Calculated properties

Compound  Space group  System  Theory  Remark  Result
beta-Si₃N₄  P6₃/m  carbon–carbon complex (C_{Si}–C_{Si}), net magnetization 0 μB (q = 0), 1 μB (q = -1), metastable geometry for q = -1  DFT-r2SCAN  one charge is never the lowest (negative U); the pair isn't bound at some charges; such values missed their lab check  emission FWHM at 0 K for electron capture in charge state 0 0.53 eV; emission FWHM at 0 K for hole capture in charge state -1 0.80 eV
GaAs  -  gold replacing gallium (Au_{Ga}), spin magnetic moments of 3 and 2 μB in charge states +1 and 0, respectively  DFT-HSE06  the spin is unsure; one charge would lose its carrier to a band; such values missed their lab check  emission FWHM at 0 K for electron capture in charge state +1 0.10 eV
alpha-Al₂O₃  -  tungsten replacing aluminum (W_{Al}), spin magnetic moments of 1 and 2 μB in charge states +2 and +1, respectively  DFT-HSE06  a lower state was found; such values missed their lab check  emission FWHM at 0 K for electron capture in charge state +2 0.76 eV; emission FWHM at 0 K for hole capture in charge state +1 0.71 eV
cubic Y₂O₃  Ia3̄  germanium replacing yttrium (Ge_{Y}), Y site, CN = 6 (O), d_avg = 2.28 Å, M = 0 μB (q = +1), 1 μB (q = 0)  DFT-r2SCAN  one charge is never the lowest (negative U); one vibration describes it poorly; the host also self-traps holes; such values missed their lab check  emission FWHM at 0 K for hole capture in charge state 0 0.46 eV